Calculated properties

Q: What does r²SCAN give for a pair of nitrogen and oxygen interstitials in Co (space group Fm-3m) (108-site supercell, 3.65 Å apart, sharing 1 host neighbour, N beside 6 Co, O beside 6 Co)?
A: The N site moment, m(N) is 0.02 Bohr magnetons and the O site moment, m(O) is 0.16 Bohr magnetons.